First-principles data

Calculations on the removal of one bromine atom from an isolated TaCl4Br molecule to leave TaCl4 with r2SCAN-D4//ωB97X-D3(BJ) (remark: not checked against measurements) yield a D_0 of 3.11 eV.
Calculations on the gas-phase dissociation Sr(C5Me5)2 → Sr(C5Me5) + C5Me5 with PBE0-D3(BJ)//ωB97X-D3(BJ) (remark: not checked against measurements) yield a D_0 of 3.26 eV.
With CCSD(T)//ωB97X-D3(BJ), we obtain for the gas-phase dissociation InH2(NMe2) → InH(NMe2) + H (remark: not checked against measurements) a D_0 of 3.07 eV.
With B2GP-PLYP-D3(BJ)//ωB97X-D3(BJ), we obtain for the gas-phase dissociation Zr(NMe2)2 → Zr(NMe2) + NMe2 (remark: not checked against measurements; a ground state's spin is unsure) a D_0 of 3.86 eV.
With r2SCAN-D4//ωB97X-D3(BJ), we obtain for the gas-phase dissociation Y(iPr-fmd) → Y + iPr-fmd (iPr-fmd: N,N'-diisopropylformamidinato) (remark: not checked against measurements; an atom's spin-orbit lowering may be too small) a D_0 of 4.32 eV.
Calculations on the gas-phase dissociation AlMe(OMe)2 → AlMe(OMe) + OCH3 with PBE0-D3(BJ)//ωB97X-D3(BJ) (remark: not checked against measurements) yield a D_0 of 4.62 eV.
With ωB97M-V//ωB97X-D3(BJ), we obtain for the removal of one hydrogen atom from an isolated InHCl2 molecule to leave InCl2 (remark: not checked against measurements) a D_0 of 2.89 eV.
With r2SCAN-D4//ωB97X-D3(BJ), we obtain for the gas-phase dissociation Ir(EtCp)(C2H4)2 → Ir(EtCp)(C2H4) + C2H4 (remark: not checked against measurements) a D_0 of 2.15 eV.
With PBE0-D3(BJ)//ωB97X-D3(BJ), we obtain for the gas-phase dissociation SnO(OH) → SnO + OH (remark: not checked against measurements) a D_0 of 2.00 eV.
Calculations on the gas-phase dissociation Te(SiMe3)2 → Te(SiMe3) + SiMe3 with CCSD(T)//ωB97X-D3(BJ) (remark: not checked against measurements) yield a D_0 of 2.95 eV.
Calculations on the splitting of CuBr(g) into atomic copper and atomic bromine with ωB97M-V//ωB97X-D3(BJ) (remark: not checked against measurements; includes a large, rough spin-orbit shift) yield a D_0 of 3.26 eV.
With ωB97M-V//ωB97X-D3(BJ), we obtain for the gas-phase dissociation PtMe(cod) → PtMe + cod (cod: 1,5-cyclooctadiene) (remark: not checked against measurements) a D_0 of 2.03 eV.
With PBE0-D3(BJ)//ωB97X-D3(BJ), we obtain for the gas-phase dissociation TaCl3(OEt) → TaCl3 + OEt (remark: not checked against measurements; a ground state's spin is unsure; a structure keeps a stray imaginary mode) a D_0 of 4.45 eV.
Calculations on the removal of one sulfur atom from an isolated TaS2 molecule to leave TaS with ωB97M-V//ωB97X-D3(BJ) (remark: not checked against measurements; a ground state's spin is unsure) yield a D_0 of 5.06 eV.
Calculations on the gas-phase dissociation PCl2(OEt) → PCl2 + OEt with B2GP-PLYP-D3(BJ)//ωB97X-D3(BJ) (remark: not checked against measurements; a structure keeps a stray imaginary mode) yield a D_0 of 3.74 eV.
With ωB97M-V//ωB97X-D3(BJ), we obtain for the gas-phase dissociation TaCl5(NCMe) → TaCl5 + MeCN (NCMe: acetonitrile) (remark: not checked against measurements) a D_0 of 0.86 eV.